Sc2TiCu3 (space group Cmmm)
functional: GGA-PBEsol
formation energy from the elements: -0.17 eV atom⁻¹

rhombohedral ordered Mg$_{0.5}$Hg$_{0.5}$S (space group R3m, no. 160)
functional: r²SCAN+rVV10
formation energy from the elements: -0.95 eV atom⁻¹

AgTaWMo (space group Cmm2)
functional: PET-OMat-S (machine-learned potential)
formation energy from the elements: 0.24 eV atom⁻¹

cubic K$_{2}$HgTe (space group Fm$\bar{3}$m, no. 225)
functional: HSE
formation energy from the elements: -0.84 eV atom⁻¹

tetragonal Ti$_{2}$VCu (space group P4$_{2}$/mmc, no. 131)
functional: r²SCAN+SOC
formation energy from the elements: -0.02 eV atom⁻¹

orthorhombic NiB$_{2}$ (space group Pmmn, no. 59)
functional: GGA-PBEsol
formation energy from the elements: -0.02 eV atom⁻¹

HgScOSe (space group C2/m)
functional: TM
formation energy from the elements: -1.87 eV atom⁻¹

tetragonal RuNi$_{4}$Al$_{5}$ (space group P4/mmm, no. 123)
functional: r²SCAN+rVV10
formation energy from the elements: -0.68 eV atom⁻¹

In3GaSb4 (space group Amm2)
functional: r²SCAN+D3(BJ)-ATM
formation energy from the elements: -0.20 eV atom⁻¹

orthorhombic HfTaGe (space group Fmmm, no. 69)
functional: LDA
formation energy from the elements: -0.55 eV atom⁻¹

tetragonal V$_{4}$Rh (space group I4/m, no. 87)
functional: GGA-PBEsol
formation energy from the elements: -0.27 eV atom⁻¹

orthorhombic Na$_{2}$TlCl$_{3}$ (space group Immm, no. 71)
functional: GGA-PBEsol
formation energy from the elements: -1.53 eV atom⁻¹

tetragonal Na$_{2}$BaS$_{2}$ (space group I4/mmm, no. 139)
functional: WC
formation energy from the elements: -1.37 eV atom⁻¹

tetragonal TiWCu$_{2}$Ge$_{4}$ (space group P4mm, no. 99)
functional: HSE
remark: doubtful: it includes the strain energy of another functional's geometry
formation energy from the elements: -0.11 eV atom⁻¹

tetragonal Cd$_{3}$Pt$_{4}$Li (space group I4/mmm, no. 139)
functional: PET-OMAD-S (machine-learned potential)
formation energy from the elements: -0.36 eV atom⁻¹

orthorhombic Ti$_{3}$NbRu$_{4}$ (space group Pmmm, no. 47)
functional: optPBE-vdW
formation energy from the elements: -0.63 eV atom⁻¹

LiAgAsCl6 (space group C2)
functional: LDA
remark: doubtful: it includes the strain energy of another functional's geometry
formation energy from the elements: -0.95 eV atom⁻¹

hexagonal ScZn$_{3}$ (space group P6$_{3}$/mmc, no. 194)
functional: HSE
remark: doubtful: it includes the strain energy of another functional's geometry
formation energy from the elements: -0.30 eV atom⁻¹

orthorhombic Co$_{6}$Zn$_{3}$SnPb$_{2}$ (space group Immm, no. 71)
functional: GGA-PBEsol
formation energy from the elements: 0.17 eV atom⁻¹

trigonal La$_{2}$YO$_{3}$ (space group P$\bar{3}$m1, no. 164)
functional: r²SCAN
formation energy from the elements: -3.09 eV atom⁻¹

cubic TaRu$_{3}$B (space group Pm$\bar{3}$m, no. 221)
functional: r²SCAN
formation energy from the elements: -0.34 eV atom⁻¹

hexagonal Hf$_{2}$CP (space group P6$_{3}$/mmc, no. 194)
functional: LDA
formation energy from the elements: -1.20 eV atom⁻¹

tetragonal Nb$_{4}$C$_{3}$N (space group P4/mmm, no. 123)
functional: r²SCAN
formation energy from the elements: -0.80 eV atom⁻¹

hexagonal WTi$_{2}$C$_{2}$Si (space group P6$_{3}$/mmc, no. 194)
functional: GGA-PBEsol
formation energy from the elements: -0.65 eV atom⁻¹